Calculated properties

Q: What does harmonic transition-state theory on r2SCAN+rVV10//rev-vdW-DF2 give for the elementary step Si₂H₆* → SiH₃SiH₂* + H* on the Rh(111) surface precovered by 2.5 Me-amd nm⁻² (1.57 nm² cell, Me-amd: N,N'-dimethylacetamidinate) (remark: the same calculation in rev-vdW-DF2 missed its lab check on clean surfaces' barriers; it may split as it lands; the saddle has no imaginary mode on a rigid slab; the saddle is mainly another motion than the bond's breaking; the slab's lower magnetic state isn't used; further bonds break past the saddle)?
A: The log10 of the forward rate constant in s⁻¹ (200 °C) is 10.0, the log10 of the forward rate constant in s⁻¹ (300 °C) is 10.3 and the log10 of the forward rate constant in s⁻¹ (400 °C) is 10.4.

Q: What does harmonic transition-state theory on RPBE//rev-vdW-DF2 give for the reaction Ir(acac)(CO)2* + O* → Ir(CO)2* + CH3C(O)2CHC(CH3)O* on Ir(111) precovered with 5.0 O per nm² (1.61 nm² cell, acac: acetylacetonate) (remark: the barrier may be too high, as the path starts above the reactants' lowest state; only an estimate, as no saddle converged; may be too fast, as any rise to the separated fragments isn't counted)?
A: The log10 of the forward rate constant in s⁻¹ (200 °C, per site at unit coverages) is -8.8, the log10 of the forward rate constant in s⁻¹ (300 °C, per site at unit coverages) is -4.9 and the log10 of the forward rate constant in s⁻¹ (400 °C, per site at unit coverages) is -2.1.

Q: What does harmonic transition-state theory on RPBE//rev-vdW-DF2 give for the elementary step Ru(acac)3(ads) → Ru(CH₃C(O)CHC(CH₂)O)(acac)2(ads) + H(ads) on H-precovered Ru(101̄5) (8.9 H/nm²) (1.69 nm² cell, acac: acetylacetonate) (remark: may be too fast, as any rise to the separated fragments isn't counted; the reactant is unbound in this method, so this means little)?
A: The log10 of the forward rate constant in s⁻¹ (200 °C) is 12.4, the log10 of the forward rate constant in s⁻¹ (300 °C) is 12.4 and the log10 of the forward rate constant in s⁻¹ (400 °C) is 12.5.

Q: What does harmonic transition-state theory on r2SCAN+rVV10//rev-vdW-DF2 give for the reaction Mo((CH3)3CN)2(N(CH3)2)2* → Mo((CH3)3CN)2(CH3NCH2)(N(CH3)2)* + H* on Mo/Si-terminated tetragonal MoSi2(110) (remark: the same calculation in rev-vdW-DF2 missed its lab check on barriers)?
A: The log10 of the forward rate constant in s⁻¹ (200 °C) is 9.5, the log10 of the forward rate constant in s⁻¹ (300 °C) is 10.1, the log10 of the forward rate constant in s⁻¹ (400 °C) is 10.6, the log10 of the backward rate constant in s⁻¹ (300 °C, per site at unit coverages) is 9.1 and the log10 of the reaction probability per collision from the gas (300 °C) is 0.0.

Q: What does harmonic transition-state theory on rev-vdW-DF2 give for (CH₃)₂NNH₂* → CH₃N(CH₂)NH₂* + H* on Cp-precovered Mo(110) (2.3 Cp/nm²) (lateral cell area: 1.75 nm²) (remark: this method missed its lab check on clean surfaces' barriers; may be too fast, as any rise to the separated fragments isn't counted)?
A: The log10 of the forward rate constant in s⁻¹ (200 °C) is 9.6, the log10 of the forward rate constant in s⁻¹ (300 °C) is 10.1 and the log10 of the forward rate constant in s⁻¹ (400 °C) is 10.5.